Computed values

amorphous InGaZnO4, Ga atom (neighbours O at 1.79, 1.83 and 1.88 Å; H at 1.64 Å; nearest metal Ga at 2.94 Å; 1.64 Å from the defect) at an O vacancy holding one H (charge -1; as H on metal; the missing O was bonded to 1 In, 2 Ga and 1 Zn; nearest metals Zn at 1.8 Å, Ga at 2.2 Å, Ga at 2.4 Å, In at 2.5 Å and Ga at 2.9 Å) / LAK on r²SCAN geometries (remark: such values missed their lab check; a learned potential made the glass; it may ionize in a larger cell; metals trap two of the electrons, and in HSE06 such forms are almost never as stable as charge +1; includes a lasting rearrangement of the glass) / C_Q (e²qQ/h) of ⁷¹Ga 19.3 MHz / EFG asymmetry parameter η 0.53